Al3PdPt2Hf3 [P-62m] was studied in optB88-vdW, where its density of states within about 0.2 eV of the Fermi level equals 0.297 states/eV per atom.

Cd8NbTi [P4/m] (with the lattice vectors of TiNbAu8) was studied in DFT (r2SCAN), where its density of states within about 0.2 eV of the Fermi level equals 0.573 states/eV per atom, its spin polarisation near the Fermi level equals 23.68 % and its largest spin moment on one atom equals 1.438 μB.

Ga3CuBa [I4mm] (biaxially strained by +0.8% in the (001) plane) was studied in DFT (PBEsol), where its density of states within about 0.2 eV of the Fermi level equals 0.426 states/eV per atom, its energy relative to the unstrained cell equals 0.646 meV/atom and its mean in-plane stress, positive in tension equals 0.622 GPa.

Mo3V3Ge2 [Pmm2] was studied in SG4, where its density of states within about 0.2 eV of the Fermi level equals 0.419 states/eV per atom.